Simulation summary

At the r2SCAN + Landauer transport level, F at the Σ13 (431)[-111] symmetric tilt grain boundary in bcc Mo (interstitial, 3.95 solute atoms per nm²) (remark: this method missed its lab check on pure metals' clean boundaries; may not be converged) shows an additional specific resistance due to the solute of 0.303 fΩ m², a resistance-area product of 1.11 fΩ m², a 1 − T̄ (T̄ = mean electron transmission probability) of 56.8 % and a Landauer–Büttiker conductance per unit area of 0.5105 ×10¹⁵ S/m².